Calculated properties

Calculations on the reaction Ru(EtCp)* + H2 → RuH(EtCp)* + H* (with that H on an atom that held the fragment) on methylated amorphous SiO2 (a model of SiOCH), with 2.8 Si-CH3 and 1.4 OH per nm², carrying the product of O-H* + Ru(EtCp)(dmpd) → O-Ru(EtCp)* + Hdmpd (1.45 nm² supercell, gas pressure 10 Pa) with transition-state theory on optB88-vdW//r2SCAN+rVV10 (remark: not checked against measurements; one patch of a glass that a learned potential made; the precursor's own reaction is doubtful; the product can fall back, so it assumes a further step that takes 1 s; the slab may have a lower form) yield a log10 of the net turnover frequency in s⁻¹ at 150 °C, neglecting competing reactions of -17.8, a log10 of the net turnover frequency in s⁻¹ at 250 °C, neglecting competing reactions of -16.4, a log10 of the net turnover frequency in s⁻¹ at 350 °C, neglecting competing reactions of -15.4 and a log10 of the net turnover frequency in s⁻¹ at 450 °C, neglecting competing reactions of -14.7. Calculations on the reaction [C4H4N]* + Hf(NMe2)4 → NMe2* + [C4H4N]Hf(NMe2)3 (Hf(NMe2)4 = tetrakis(dimethylamido)hafnium) at a full inhibitor layer of pyrrole (bound by pyrrole + OH* → C4H4N* + H2O; 3.3 per nm²), less one molecule per cell, on a-HfO₂ (6.7 OH/nm²) (1.19 nm² supercell, gas pressure 10 Pa) with transition-state theory on ωB97M-V//r2SCAN+rVV10 (remark: not checked against measurements; from a constrained structure, not a true saddle; one patch of a glass that a learned potential made; the products lie above the transition state; with estimated vibrations) yield a log10 of the net turnover frequency in s⁻¹ at 150 °C, neglecting competing reactions of -1.8, a log10 of the net turnover frequency in s⁻¹ at 250 °C, neglecting competing reactions of -2.7 and a log10 of the net turnover frequency in s⁻¹ at 350 °C, neglecting competing reactions of -3.5. With transition-state theory on optB88-vdW//r2SCAN+rVV10, we obtain for the reaction [C5H6O2]H* + Ru(EtCp)(dmpd) → [C5H6O2]Ru(EtCp)* + Hdmpd (Ru(EtCp)(dmpd) = (2,4-dimethylpentadienyl)(ethylcyclopentadienyl)ruthenium) at a full inhibitor layer of acetylacetone (enol) (bound by Hacac → C5H7O2* + ½ H2; 2.5 per nm²), less one molecule per cell, on clean (0001) surface of ruthenium (1.57 nm² supercell, gas pressure 10 Pa) (remark: not checked against measurements; the product can fall back, so it assumes a further step that takes 1 s; with estimated vibrations) a log10 of the net turnover frequency in s⁻¹ at 150 °C, neglecting competing reactions of -13.5, a log10 of the net turnover frequency in s⁻¹ at 250 °C, neglecting competing reactions of -13.6 and a log10 of the net turnover frequency in s⁻¹ at 350 °C, neglecting competing reactions of -12.1. Calculations on the reaction Mo(CO)5* + H2 → Mo(CO)4(H2)* + CO on a-Ta₂O₅ surface (4.7 OH·nm⁻²) after conversion of Mo(CO)₆ to Mo(CO)₅* with CO evolution (1.27 nm² supercell, gas pressure 10 Pa) with transition-state theory on optB88-vdW//r2SCAN+rVV10 (remark: not checked against measurements; one patch of a glass that a learned potential made; the adsorbed and transition states count from slightly different forms of the surface; the ligand could probably leave far faster unaided; the reference surface relaxed to a lower form; the saddle may be that of another motion; the slab has a lower form) yield a log10 of the net turnover frequency in s⁻¹ at 150 °C, neglecting competing reactions of -5.8, a log10 of the net turnover frequency in s⁻¹ at 250 °C, neglecting competing reactions of -3.6, a log10 of the net turnover frequency in s⁻¹ at 350 °C, neglecting competing reactions of -2.1 and a log10 of the net turnover frequency in s⁻¹ at 450 °C, neglecting competing reactions of -1.0. Calculations on the reaction Zr(NMe2)4 → Zr(NMe2)3* + NMe2* (Zr(NMe2)4 = tetrakis(dimethylamido)zirconium) at a full inhibitor layer of (dimethylamino)trimethylsilane (bound by SiMe3(NMe2) + H* → SiC3H9* + C2H7N; 3.0 per nm²) on hydroxylated m-ZrO₂(-111) with 4.5 bridging OH/nm² (1.33 nm² supercell, gas pressure 10 Pa) with transition-state theory on HSE06-D3(BJ)//r2SCAN+rVV10 (remark: not checked against measurements; a higher saddle may lie on the way; from a constrained structure, not a true saddle; other bonds change too; with estimated vibrations) yield a log10 of the net turnover frequency in s⁻¹ at 150 °C, neglecting competing reactions of -41.1, a log10 of the net turnover frequency in s⁻¹ at 250 °C, neglecting competing reactions of -34.8 and a log10 of the net turnover frequency in s⁻¹ at 350 °C, neglecting competing reactions of -30.6. With transition-state theory on rev-vdW-DF2//r2SCAN+rVV10, we obtain for the reaction SiH3(NSi2H6) → SiH2(NSi2H6)* + H* at a full inhibitor layer of aniline (bound by aniline → C6H6N* + ½ H2; 2.0 per nm²), less one molecule per cell, on clean (110) surface of tungsten (1.48 nm² supercell, gas pressure 10 Pa) (remark: not checked against measurements; assumes that the H is carried off; with estimated vibrations) a log10 of the net turnover frequency in s⁻¹ at 150 °C, neglecting competing reactions of 4.4, a log10 of the net turnover frequency in s⁻¹ at 250 °C, neglecting competing reactions of 4.3 and a log10 of the net turnover frequency in s⁻¹ at 350 °C, neglecting competing reactions of 4.3. Calculations on the reaction Hf(NMe2)4 → C8H23HfN4* + H* (by C-H scission; Hf(NMe2)4 = tetrakis(dimethylamido)hafnium) at a full inhibitor layer of iodoethane (bound by EtI → C2H5* + I*; 2.7 per nm²), less one molecule per cell, on clean (111) surface of copper (1.48 nm² supercell, gas pressure 10 Pa) with transition-state theory on r2SCAN+rVV10 (remark: not checked against measurements; an unconfirmed saddle; assumes that the H is carried off; with estimated vibrations) yield a log10 of the net turnover frequency in s⁻¹ at 150 °C, neglecting competing reactions of -1.3, a log10 of the net turnover frequency in s⁻¹ at 250 °C, neglecting competing reactions of -2.1 and a log10 of the net turnover frequency in s⁻¹ at 350 °C, neglecting competing reactions of -2.6. Calculations on the reaction O-H* + MoCl5 → O-MoCl4* + HCl at a full inhibitor layer of acetylacetone (enol) (bound by Hacac + OH* → C5H7O2* + H2O; 2.0 per nm²), less one molecule per cell, on a-TiO₂ (4.1 OH/nm²) (1.46 nm² supercell, gas pressure 10 Pa) with transition-state theory on HSE06-D3(BJ)//r2SCAN+rVV10 (remark: not checked against measurements; one patch of a glass that a learned potential made; with estimated vibrations) yield a log10 of the net turnover frequency in s⁻¹ at 250 °C, neglecting competing reactions of 4.1, a log10 of the net turnover frequency in s⁻¹ at 400 °C, neglecting competing reactions of 4.1 and a log10 of the net turnover frequency in s⁻¹ at 550 °C, neglecting competing reactions of 4.0.